DFT results

orthorhombic zinc tin nitride (No. 33) by a fit to the RPA's screening (on r²SCAN's bands) → inverse range of the screening 1.35 Å⁻¹
monoclinic Bi2 K1 O4 Rb1 (No. 5) by a fit to the RPA's screening (on r²SCAN's bands) → inverse range of the screening 1.26 Å⁻¹